DFT results

r2SCAN meta-GGA gives triclinic La5Ru3 [P-1, No. 2] a N(EF) of 0.75 per eV per atom.
r2SCAN+rVV10 predicts that triclinic C16H12FNO3 [P-1, No. 2] has a mean Bader charge on carbon atoms of 0.23 e, a mean Bader charge on hydrogen atoms of 0.16 e, a mean Bader charge on oxygen atoms of -1.20 e, a mean Bader charge on nitrogen atoms of -1.37 e and a mean Bader charge on fluorine atoms of -0.69 e.
r2SCAN+U shifted to the HSE06 gap gives MgMn2F6 [R-3] a direct optical absorption onset E_onset at 1 μm⁻¹ of 6.32 eV, a computed optical absorption onset relative to Eg of 1.29 eV, a direct optical absorption onset E_onset at 10 μm⁻¹ of 9.10 eV, an α_direct at λ = 589 nm of 0.00 per μm and an ideal PCE at 0.5 μm absorber thickness (direct transitions only) of 0.0 %.
r2SCAN+rVV10 gives monoclinic CaSn3S4 [Pm, No. 6] an effective mass of electrons along the crystallographic b axis of 0.18 mₑ, an electron effective mass at 2° from the normal to the bc plane of 0.22 mₑ and a me* at 2° from c of 0.35 mₑ.
r2SCAN meta-GGA predicts that orthorhombic Er3Cu4Ge4 [Immm, No. 71] has a real part of the dielectric function at 633 nm of 6.4 and an imaginary part of the dielectric function at 633 nm of 18.
r2SCAN meta-GGA predicts that cubic Ca4Ir7Sb6 [Im-3m, No. 229] has an enthalpy of formation of -0.65 eV per atom.
r2SCAN+U gives rhombohedral Nb3Mo(PO4)6 [R3, No. 146] a magnetic polarization J of 0.072 T.
r2SCAN meta-GGA predicts that orthorhombic HfNbAs [Pnma, No. 62] has a mean Hf Bader volume of 15.5 Å3, a mean Nb Bader volume of 17.2 Å3 and a mean As Bader volume of 21.0 Å3.
r2SCAN+rVV10 shifted to the HSE06 gap gives monoclinic PaIBr [C2/m, No. 12] a computed optical absorption onset relative to Eg of 0.16 eV, a direct optical absorption onset E_onset at 10 μm⁻¹ of 0.60 eV, an α_direct at λ = 589 nm of 34 per μm and an ideal PCE at 0.5 μm absorber thickness (direct transitions only) of 7.7 %.
r2SCAN meta-GGA gives orthorhombic Ba2Pd5P4 [Fmmm, No. 69] a shortest Pd–P distance of 2.41 Å and a shortest Ba–P distance of 3.40 Å.
r2SCAN meta-GGA gives monoclinic La2ZnRuO6 [P2_1/m, No. 11] a mh* (∥ a) of 3.3 mₑ and a b-axis hole effective mass of 4.1 mₑ.
r2SCAN+U gives monoclinic BaLaMnSnO6 [Cm, No. 8] a Vzz(Ba) of -6.96 ×10²¹ V/m², a barium electric field gradient (EFG) asymmetry parameter of 0.78, an absolute value of the nuclear quadrupole coupling constant of barium of 39.7 MHz, a highest ν_NQR(Ba) of 21.8 MHz, a Vzz(La) of -5.74 ×10²¹ V/m² and a lanthanum electric field gradient (EFG) asymmetry parameter of 0.74.
r2SCAN+SOC gives cubic Fe3Ga [Pm-3n, No. 223] an orbital moment per Fe atom (M ∥ a) of 0.048 Bohr magnetons.
r2SCAN meta-GGA gives monoclinic Ca2Ni2Al [C2/c, No. 15] a N(EF) of 0.45 per eV per atom.
r2SCAN+rVV10 predicts that orthorhombic LaMgTe2 [Amm2, No. 38] has a modulus of elasticity in shear of 25.2 GPa, an elastic modulus of 64.0 GPa, a Poisson's coefficient ν of 0.27, a volumetric mass density of 5.71 g/cm3, a bulk modulus of elasticity of 42.7 GPa and a universal elastic anisotropy index of 1.4.
r2SCAN+rVV10 gives tetragonal NaTl2InCl6 [I4/m, No. 87] an energy separation between the two highest valence bands of 0.00 eV.
r2SCAN shifted to the HSE06 gap gives EuHfS3 [Pnma] an a-axis refractive index at 589 nm of 2.27, a refractive index at 589 nm for light polarized along b of 2.32 and a refractive index along the c axis at 589 nm of 2.54.
r2SCAN meta-GGA predicts that tetragonal YNiBi2 [P4/nmm, No. 129] has an unscreened plasma energy of the conduction electrons of 4.44 eV, a minimum unscreened ħω_p over polarizations of 2.77 eV, a lowest plasmon energy of 14.77 eV, a total solar absorptance of an opaque surface of 39 %, a luminous transmittance T_lum for a 10 nm thin film of 28 % and a spectral width of the hyperbolic regime of 0.00 eV.
r2SCAN+rVV10 gives rhombohedral CsCeS2 [R-3m, No. 166] a magnetic moment per atom of 0.25 μB per atom.
r2SCAN meta-GGA predicts that HfZr3Rh4 [P4/mmm] (remark: metallic, and in good metals electrons carry most of the heat) has a K/G of 8.96, a longitudinal speed of sound of 4.47 km/s, a transverse acoustic velocity of 1.39 km/s, a mean sound velocity vm of 1.59 km/s, a TD of 182 K and a κL,min of 0.60 W/mK.
r2SCAN+rVV10 predicts that rhombohedral Cs2KNp3S8 [R3m, No. 160] has an average volume per atom of 33.4 Å³ per atom.
r2SCAN meta-GGA gives cubic CeZn [Pm-3m, No. 221] a Ce 5d partial density of states at the Fermi level per eV per Ce atom of 1.19, a Ce 4f partial density of states at the Fermi level per eV per Ce atom of 1.47 and a Zn 3d partial density of states at the Fermi level per eV per Zn atom of 0.018.
r2SCAN meta-GGA gives V4Mo3Pd [P4/mmm] (remark: metallic, and in good metals electrons carry most of the heat) a K/G of 2.99, a longitudinal speed of sound of 6.18 km/s, a transverse acoustic velocity of 2.97 km/s, a mean sound velocity vm of 3.34 km/s, a TD of 410 K and a κL,min of 1.1 W/mK.
r2SCAN meta-GGA gives tetragonal HfPd2Al5 [I4/mmm, No. 139] a wavelength of the reflectance dip of 400 nm and a reflectance at the local minimum of the reflection spectrum of 50 %.